DFT results

Y3Rh2 (R-3) was studied in DFT-HSE06, where its density of electronic states g(E) within roughly 0.4 eV on either side of the Fermi level equals 0.552 states/eV per atom.
Cs2RbNbOF5 (I4mm) was studied in DFT-PBEsol (remark: doubtful: the average over energy may be far from the value at the Fermi level itself, and can even change the other way), where its density of electronic states g(E) within roughly 0.2 eV on either side of the Fermi level equals 0.547 states/eV per atom.
Within DFT-HSE06, the point defect Na_Ba^{0} (site 1 of 2) in NaBa3Ru2O9 (P-3m1) (30-atom supercell) is found to have a density of electronic states g(E) within roughly 0.4 eV on either side of the Fermi level of 0.415 states/eV per atom.
Within SOGGA, CrAl5 (C2/c) is found to have a density of electronic states g(E) within roughly 0.4 eV on either side of the Fermi level of 0.372 states/eV per atom.
Within PET-OMat-S (machine-learned potential), NiZn13 (C2/m) is found to have a ΔEf of -0.06 eV/atom.
Within DFT-PBEsol, the (11-20) facet of BaTlSb (P6_3mc) (t_film = 9.7 Å) is found to have a theoretical electronic band gap of 0.73 eV.
Within DFT-r2SCAN, the point defect B_P^{0} (site 1 of 7) in Ga4Al2BP7 (R3m) (56-atom supercell, referenced to the pure elements) (remark: doubtful) is found to have an energy of formation of 2.72 eV.
Within DFT-r2SCAN, AlB3PSb2As (Pm) is found to have a density of electronic states g(E) within roughly 0.4 eV on either side of the Fermi level of 0.050 states/eV per atom.